Computed values

[HSE06 hybrid DFT] diamond cubic Si (Fd-3m), N on Si's site next to S on Si's site, charge 0, spin 1/2, about C3v symmetry, nucleus: Si with 4 Si at 2.35 to 2.36 Å, 3.84 Å from the atom with the most spin, mean of 3 alike (remark: the cell is far too small for this state; sensitive to the k-mesh): net spin within the atom's Voronoi cell = 0.007 electrons, site-projected net spin of s character (PAW sphere) = 0.001 electrons, net p-electron spin within the atom's projector augmented-wave sphere = 0.001 electrons
[LAK on r²SCAN geometries] amorphous Ga-Zn oxide (Ga:Zn = 1:2), O atom (neighbours Ga at 1.83 Å (which has 4 O), Zn at 1.92 Å (3 O), Zn at 2.03 Å (4 O); 2.67 Å from the defect) at an O vacancy holding one H (charge -1; as H on metal; the missing O was bonded to 1 Ga and 3 Zn; nearest metals Zn at 1.3 Å, Ga at 1.7 Å, Zn at 2.0 Å, Zn at 2.1 Å and Zn at 3.2 Å) (remark: such values missed their lab check; a learned potential made the glass; it may ionize in a larger cell; metals trap two of the electrons, and in HSE06 such forms are almost never as stable as charge +1): nuclear quadrupole coupling constant C_Q of ¹⁷O = 4.09 MHz, electric-field-gradient (EFG) asymmetry η = 0.23
[HSE06 on r²SCAN geometries] a-InGaZnO (In:Ga:Zn = 1:4:1), O atom (bonded to 2 In and 1 Ga; 3.91 Å from the defect) at interstitial H (charge -1; as H on metal; nearest metals Zn at 1.8 Å, In at 1.9 Å, Ga at 2.9 Å, Zn at 2.9 Å and In at 3.1 Å) (remark: such values missed their lab check; a learned potential made the glass; usually not the lowest form at this charge): nuclear quadrupole coupling constant C_Q of ¹⁷O = 5.62 MHz
[HISS] β-Si3N4 (P63/m), C on N's site next to a vacancy of N, on the N site with 3 Si neighbours at a mean 1.74 Å and the N site with 3 Si neighbours at a mean 1.74 Å, net spin 1 μB at charge -1 and 0 μB at charge -2, in a metastable form at charge -1 (remark: the pair isn't bound at some charges; such barriers missed their lab check, and real ones can be far lower): classical thermal barrier for electron capture from the 1D configuration-coordinate model, starting charge state -1 = 0.70 eV, nonradiative electron capture barrier in the Marcus approximation, charge state -1 before capture = 0.47 eV, Marcus hole-capture barrier, q = -2 = 2.28 eV
[r2SCAN meta-GGA] zinc blende gallium(III) phosphide (F-43m, #216), Si-for-Ga substitution adjacent to a N-for-P substitution, charge 0, C3v symmetry, local vibrational mode: the 2nd highest of 2, shared by the defect's N and Si, 2-fold degenerate: harmonic vibrational frequency shift on substituting ³⁰Si for the defect's ²⁸Si = -6.2 cm^-1, isotopic shift in harmonic frequency on replacing the defect's ¹⁴N with ¹⁵N = -3.1 cm^-1
[rev-vdW-DF2] I adatom on Si-terminated tetragonal WSi₂(112) at an initial O coverage of 14.5 nm⁻², supercell area of 1.24 nm² (remark: the surface itself rearranges; the layer rearranges into a lower form than its reference; may include a further rebuilding of the surface): net charge of the adsorbed species by Bader analysis = -0.42 e, ΔWF on adsorption = 0.22 eV, maximum harmonic vibrational wavenumber of the adsorbate = 140 cm^-1
[HSE06 hybrid DFT] 4H-SiC (P63mc), Ga on Si's site next to vanadium (V, which isn't a vacancy) on Si's site, on the hexagonal site of Si and the quasi-cubic site of Si, net spin 0 μB at charge 0 and 1 μB at charge -1 (remark: such barriers missed their lab check, and real ones can be far lower): classical thermal barrier for electron capture from the 1D configuration-coordinate model, starting charge state 0 = 1.09 eV, nonradiative electron capture barrier in the Marcus approximation, charge state 0 before capture = 1.07 eV, classical hole capture barrier at charge -1 from the configuration coordinate diagram = 1.12 eV, Marcus hole-capture barrier, q = -1 = 0.99 eV
[HISS + one-dimensional multiphonon theory with HSE06 coupling] sapphire (aluminum oxide), Ge-for-Al substitution, net spin moment: 1 μB for charge 0, 0 μB for charge -1 (remark: one charge is never the lowest (negative U); such values missed their lab check badly, and real capture can be far faster): direct multiphonon-emission cross section for conduction-band electron capture at room temperature, q = 0 = 5.1e-17 cm²
[PBEsol on rescaled r²SCAN geometries] molybdenum (Im-3m, #229), C-H interstitial pair, periodic simulation cell of 108 sites (remark: not checked against measurements; the interaction reaches far, so further shells and periodic images may matter; only an order of magnitude, with no vibrational entropy): log₁₀ K_eq for the pairing reaction X + Y ⇌ XY at 100 °C (dilute limit, concentrations normalized per host atom) = 1.9, log₁₀ K_eq for the pairing reaction X + Y ⇌ XY at 400 °C (dilute limit, concentrations normalized per host atom) = 1.4
[r²SCAN ΔSCF on r²SCAN+rVV10 geometries] bare Al(111), surface Al atom (bonded to 9 Al, and to W of the adsorbate; 0.1 Å below the adsorbate-free surface's top heavy atom) beside the adsorbed product of the step WF5* → WF4* + F* (earlier: WF6 dissociates at its bond to F), coverage 0.91 per nm² (remark: its lab check passed, but had no case like this; not fully relaxed in its magnetic state; may be in another magnetic state; the product may have lower forms): Al 2p3/2 core-level binding energy relative to E_F (calibrated against one experimental peak) = 72.35 eV, Al 2p3/2 relative binding energy (substrate line set to zero) = -0.30 eV, initial-state contribution to the Al 2p3/2 core-level shift relative to the substrate peak = -0.36 eV, ΔBE_final(Al 2p3/2) vs. substrate peak = 0.06 eV
[HSE06 on r²SCAN geometries] amorphous In-Zn oxide (In:Zn = 1:3), Zn atom (bonded to 3 O; to 4 O without the defect; 1.77 Å from the defect) at an O vacancy (charge 0; the missing O was bonded to 4 Zn; nearest metals Zn at 1.6 Å, Zn at 1.8 Å, Zn at 1.9 Å, Zn at 2.1 Å and Zn at 3.5 Å) (remark: such values missed their lab check; a learned potential made the glass): ⁶⁷Zn NQCC (C_Q) = 12.6 MHz
[optB86b-vdW on r²SCAN geometries] titanium aluminum nitride Ti₂AlN (P6₃/mmc, #194), Cr-for-Ti substitution: local magnetic moment on Cr = 1.22 μ_B
[PBEsol on rescaled r²SCAN geometries] tantalum disilicide (P6₂22, #180), unsupported (0001) film with a thickness of 0.66 nm, made, 3-layer slab at 300 K, current in the [10-10] direction (remark: not checked against measurements): width-normalised ballistic conductance for a chemical potential shift of -0.2 eV = 6.88 G₀/nm, width-normalised ballistic conductance for a chemical potential shift of -0.1 eV = 7.02 G₀/nm, width-normalised ballistic conductance for a chemical potential shift of +0.1 eV = 5.70 G₀/nm, width-normalised ballistic conductance for a chemical potential shift of +0.2 eV = 5.60 G₀/nm
[binary-encounter-Bethe (BEB) theory on G0W0 levels//ωB97X-D3(BJ)] gaseous InCl2(OH2), name: aquadichloroindium (remark: not checked against measurements): Maxwellian EII rate coefficient at kT_e = 2 eV = 4.2e-16 m³/s, Maxwellian EII rate coefficient at kT_e = 3 eV = 3.3e-15 m³/s, Maxwellian EII rate coefficient at kT_e = 5 eV = 2.1e-14 m³/s, Maxwellian EII rate coefficient at kT_e = 10 eV = 1e-13 m³/s
[optB88-vdW//rev-vdW-DF2] reaction Ru(C6H6)(chd)* → Ru(cyclo[CCHCHCHCHCH])(chd)* + H* on Ru(10-15) precovered with 11.8 H per nm², 1.69 nm² cell, chd: 1,3-cyclohexadiene (remark: the same calculation in rev-vdW-DF2 missed its lab check on clean surfaces' barriers; an adsorbate's ring lies on the surface, and has nearly left its metal): barrier height from the adsorbed reactant to the transition state = 0.90 eV
[r²SCAN ΔSCF on r²SCAN+rVV10 geometries] adsorbate-free Rh (111) facet, Cl atom (bonded to W, and to 2 Rh of the surface; one of 2 alike) of intact adsorbed WCl5, adsorbate coverage of 1.01 per nm² (remark: not checked against measurements; includes a rearrangement of the slab; may be in another magnetic state; at best metastable, as a reacted form is lower): ΔBE(Cl 2p3/2) vs. Cl bonded to H in HCl(g) (adsorbate-free surface work function Φ added) = -3.76 eV, Cl 2p3/2 BE shift, initial-state part (adsorbate-free surface WF added, reference: Cl bonded to H in gas-phase HCl) = 1.10 eV, Cl 2p3/2 BE shift due to final-state effects, referenced to Cl bound to H in HCl vapor (WF of the adsorbate-free surface added to the BE) = -4.86 eV
[ωB97M-V//ωB97X-D3(BJ)] gas-phase ligand-exchange reaction RhCl(CO)₂ + BBr₃ → RhBr(CO)₂ + BBr₂Cl (remark: not checked against measurements): enthalpy of reaction at 298 K = -29.9 kJ mol⁻¹, reaction free energy ΔG at 100 °C and 1 bar = -32.7 kJ mol⁻¹, reaction free energy ΔG at 200 °C and 1 bar = -33.3 kJ mol⁻¹, reaction free energy ΔG at 300 °C and 1 bar = -33.9 kJ mol⁻¹, reaction free energy ΔG at 400 °C and 1 bar = -34.5 kJ mol⁻¹
[r2SCAN meta-GGA] iridium monosilicide (Pnma, #62), V_Si–P complex, P adjacent to 6 Ir and 2 Si: QTAIM atomic charge q(P) = 0.11 e, Bader atomic volume of phosphorus = 12.2 Å³
[r2SCAN meta-GGA] hexagonal La2O3 (P-3m1), C on O's site, net spin 1 μB at charge -1 and 0 μB at charge -2 (remark: this method missed its lab check): (−2/−1) CTL above the VBM = 2.95 eV, (−2/−1) CTL below the CBM = 1.28 eV
[transition-state theory on r²SCAN+rVV10] a-HfAl₂O₅, reaction Hf-O + NH3 → Hf-NH2 + H-O of one molecule with one Hf-O bond, one typical site with d(Hf–O) = 2.12 Å, CN(attacked Hf) = 6 O, CN(leaving O) = 2 Al + 1 Hf, angles at O = 117° and 132° to this bond (remark: not checked against measurements; a learned potential made the glass; other bonds change too; may be several orders of magnitude too high; the search is unsure in glasses with a metal; includes the molecule's move from another atom, where it may react more easily; the attacked bond doesn't fully break; no tunnelling or back reaction): log10 of the first-order rate constant in s⁻¹ at 25 °C for a molecule adjacent to the bond = -20.8
[transition-state theory with Eckart tunneling on PW6B95-D3(BJ)//ωB97X-D3(BJ)] the gas-phase protolysis MoCl2I2 + HI → MoClI3 + HCl (remark: the same calculation in ωB97M-V missed its lab check on rates; part of the path wasn't followed, so the barrier may be higher): log₁₀ of the rate coefficient in cm³ molecule⁻¹ s⁻¹ at 100 °C in the high-pressure limit = -19.1, log₁₀ of the rate coefficient in cm³ molecule⁻¹ s⁻¹ at 200 °C in the high-pressure limit = -17.9, log₁₀ of the rate coefficient in cm³ molecule⁻¹ s⁻¹ at 300 °C in the high-pressure limit = -17.1, log₁₀ of the rate coefficient in cm³ molecule⁻¹ s⁻¹ at 400 °C in the high-pressure limit = -16.5
[r²SCAN on r²SCAN+rVV10 geometries] Si0.5Ge0.5(100)-(2×1), with one Cl on each dimer atom, Si atom (in SiH3; bonded to 3 H, and to Ge of the surface) of reacted Si2H6 (split into ClH3Si (with Cl from the slab, with no bond to the surface) and SiH3 (on Ge)), coverage 0.82 per nm² (remark: one random arrangement of the alloy; other products may be lower): Bader atomic charge q(Si) in the electronic ground state = 2.21 e, Bader charge on core-ionised Si, counting the hole's positive charge = 1.11 e, Bader electrons gained by the adsorbate upon core-hole creation (overestimates the charge transfer) = 0.85
[r²SCAN+rVV10] short-circuited Al(001)/PbZr₀.₅Ti₀.₅O₃(001)/Al(001) capacitor with a tetragonal P4mm film, 16 cation planes thick, ending in (Zr,Ti)O2 below and PbO above, ordered alloy, fcc Al strained to fit the film, abrupt single-domain model, polarized away from the top interface, planes counted from the interface that the polarization points away from (remark: not checked against measurements): Bader charge averaged over the cations in cation plane 13 = 1.40 e, Bader charge averaged over the cations in cation plane 14 = 2.46 e, Bader charge averaged over the cations in cation plane 15 = 1.40 e, Bader charge averaged over the cations in cation plane 16 = 2.21 e
[HSE06 on r²SCAN+rVV10 geometries] planar-constrained hexagonal h-AlN with 16.7% of the cations replaced by Zn and 16.7% by Hf, film constrained in plane to the (0001) net of the wurtzite phase, equibiaxial strain +2%, alloy modeled by one Al₃₂Zn₈Hf₈N₄₈ SQS (remark: not checked against measurements): energy relative to the wurtzite film = 205.4 meV per formula unit